Calculated properties

LaPRu2 [Cmcm, no. 63] was studied in r2SCAN, where its mean Bader basin volume V_Bader of La equals 20.1 Å^3, its mean Bader basin volume V_Bader of Ru equals 18.7 Å^3 and its mean Bader basin volume V_Bader of P equals 15.6 Å^3.
Within r2SCAN, Sc2C [P-31m] is found to have a mean Bader basin volume V_Bader of Sc of 13.9 Å^3 and a mean Bader basin volume V_Bader of C of 20.5 Å^3.
Pd13S3 [Fd-3m, no. 227] was studied in r2SCAN, where its mean Bader basin volume V_Bader of Pd equals 15.1 Å^3 and its mean Bader basin volume V_Bader of S equals 13.6 Å^3.
Within r2SCAN, HfLa2MgO6 [P21/c, no. 14] is found to have a mean Bader basin volume V_Bader of La of 18.0 Å^3, a mean Bader basin volume V_Bader of Mg of 4.6 Å^3, a mean Bader basin volume V_Bader of Hf of 9.6 Å^3 and a mean Bader basin volume V_Bader of O of 13.5 Å^3.
Within r2SCAN, Al3Au8In2 [Cmmm, no. 65] is found to have a mean Bader basin volume V_Bader of Au of 24.7 Å^3, a mean Bader basin volume V_Bader of In of 18.4 Å^3 and a mean Bader basin volume V_Bader of Al of 5.8 Å^3.
ordered Hf0.375Zr0.5Ti0.125N [R-3m, no. 166] was studied in r2SCAN, where its mean Bader basin volume V_Bader of Hf equals 10.7 Å^3, its mean Bader basin volume V_Bader of Zr equals 11.6 Å^3, its mean Bader basin volume V_Bader of Ti equals 8.6 Å^3 and its mean Bader basin volume V_Bader of N equals 12.3 Å^3.
Within r2SCAN, PdP2 [C2/c] is found to have a mean Bader basin volume V_Bader of Pd of 17.8 Å^3 and a mean Bader basin volume V_Bader of P of 16.4 Å^3.
AsPdSe [P213, no. 198] was studied in r2SCAN, where its mean Bader basin volume V_Bader of Pd equals 17.2 Å^3, its mean Bader basin volume V_Bader of As equals 18.8 Å^3 and its mean Bader basin volume V_Bader of Se equals 22.0 Å^3.